First-principles data

[LDA] Zn/Sn co-substituted wurtzite GaN with cation-site fractions of 25% Zn and 25% Sn, zero pressure, single Ga₂₄Zn₁₂Sn₁₂N₄₈ SQS realization, uniform (no nucleation or domain walls) switching through the layered hexagonal structure (remark: not checked against measurements): ferroelectric switching energy barrier = 349.0 meV per formula unit, ΔE between final and initial polarization states, E_final − E_initial, with dopants kept on their original sites = 1.1 meV per formula unit
[PBEsol] polar orthorhombic (Pca21) HfO₂ with Mg on 6.25% of the cation sites and compensating vacancies on 3.12% of the O sites, (001) film under -2% biaxial strain, one quasirandom Hf₃₀Mg₂O₆₂ supercell, lowest of the unconstrained polarization-reversal paths found, 32 f.u. reversed (remark: not checked against measurements): ferroelectric switching energy barrier = 33.8 meV per formula unit
[HSE06 on r2SCAN+rVV10 geometries] polar orthorhombic (Pca21) HfO₂ with Ba on 6.25% of the cation sites and compensating vacancies on 3.12% of the O sites, (111) film under -2% biaxial strain, one quasirandom Hf₃₀Ba₂O₆₂ supercell, lowest of the unconstrained polarization-reversal paths found, 32 f.u. reversed (remark: not checked against measurements; the path passes a structure below both polar states): ferroelectric switching energy barrier = 13.3 meV per formula unit
[r2SCAN] polar orthorhombic (Pca21) HfO2 with Al on 12.5% of the cation sites and compensating vacancies on 3.12% of the O sites, (001) film at -2% biaxial strain, one quasi-random Hf28Al4O62 cell, lowest unconstrained path found for polarization reversal in 32 formula units (remark: not checked against measurements; a more distorted form of the stress-free polar phase is lower): ferroelectric switching energy barrier = 6.1 meV per formula unit
[LDA] polar orthorhombic (Pca21) Hf₀.₅Zr₀.₅O₂ with Ba on 6.25% of the cation sites and compensating vacancies on 3.12% of the O sites, ε = +2% (biaxial), (111) film, Hf₁₅Zr₁₅Ba₂O₆₂ SQS supercell, uniform P reversal, oxygen moving across the cation planes via a Pbcm structure (remark: not checked against measurements; the polar phase is strongly distorted): ferroelectric switching energy barrier = 140.5 meV per formula unit, ΔE between final and initial polarization states, E_final − E_initial, with dopants kept on their original sites = 11.5 meV per formula unit, spontaneous polarization Ps (half the switched charge along c) = 70.6 μC/cm²
[r2SCAN] polar orthorhombic (Pca21) ZrO₂ with Mg on 6.25% of the cation sites and compensating vacancies on 3.12% of the O sites, uniform switching with polar-spacer interchange, (111) film, ε_biax = 0%, one quasirandom Zr₃₀Mg₂O₆₂ cell (remark: not checked against measurements): ferroelectric switching energy barrier = 28.6 meV per formula unit, ΔE between final and initial polarization states, E_final − E_initial, with dopants kept on their original sites = 24.7 meV per formula unit, spontaneous polarization Ps (half the switched charge along c) = 41.6 μC/cm²
[r2SCAN+rVV10] polar orthorhombic (Pca21) HfO₂ with Y on 6.25% of the cation sites and Mo on 3.12% of the cation sites, cell relaxed to zero stress, single Hf₂₉Y₂MoO₆₄ SQS, all units switched together via the tetragonal structure (remark: not checked against measurements): ferroelectric switching energy barrier = 59.5 meV per formula unit, ΔE between final and initial polarization states, E_final − E_initial, with dopants kept on their original sites = -6.7 meV per formula unit, spontaneous polarization Ps (half the switched charge along c) = 53.2 μC/cm²
[r2SCAN] wurtzite AlN with Y on 33.3% of the cation sites, (0001) film at +1% biaxial strain, one quasi-random Al32Y16N48 cell, lowest unconstrained path found for polarization reversal in 48 formula units (remark: not checked against measurements): ferroelectric switching energy barrier = 25.2 meV per formula unit
[HSE06 on r2SCAN+rVV10 geometries] polar orthorhombic (Pca21) Hf₀.₅Zr₀.₅O₂ with Ba on 6.25% of the cation sites and Nb on 12.5% of the cation sites, zero stress, single Hf₁₃Zr₁₃Nb₄Ba₂O₆₄ SQS cell, homogeneous polarization switching with polar and spacer layers interchanged (remark: not checked against measurements; may be too low, as this method's own top may lie elsewhere; another path to the same state is lower): ferroelectric switching energy barrier = 10.9 meV per formula unit
[r2SCAN+rVV10] w-AlN with 6.25% O on the anion sublattice and 2.08% compensating vacancies on the cation sublattice, (0001) film at 0% biaxial strain, Al47N45O3 cell, uniform polarization reversal through the layered hexagonal structure (remark: not checked against measurements): ferroelectric switching energy barrier = 404.2 meV per formula unit, ΔE between final and initial polarization states, E_final − E_initial, with dopants kept on their original sites = 0.0 meV per formula unit
[LDA] polar orthorhombic (Pca21) HfO₂ with Eu on 6.25% of the cation sites and compensating vacancies on 1.56% of the O sites, zero stress, one Hf₃₀Eu₂O₆₃ SQS supercell, coherent switching, oxygen moving across the cation planes, Pbcm pathway (remark: not checked against measurements): ferroelectric switching energy barrier = 156.7 meV per formula unit, ΔE between final and initial polarization states, E_final − E_initial, with dopants kept on their original sites = 3.5 meV per formula unit, spontaneous polarization Ps (half the switched charge along c) = 66.6 μC/cm²
[LDA] polar orthorhombic (Pca21) HfO₂ with Y on 12.5% of the cation sites and compensating vacancies on 3.12% of the O sites, uniform switching with polar-spacer interchange, (001) film, ε_biax = +2%, one quasirandom Hf₂₈Y₄O₆₂ cell (remark: not checked against measurements): ferroelectric switching energy barrier = 43.8 meV per formula unit, ΔE between final and initial polarization states, E_final − E_initial, with dopants kept on their original sites = 32.0 meV per formula unit, spontaneous polarization Ps (half the switched charge along c) = 41.9 μC/cm²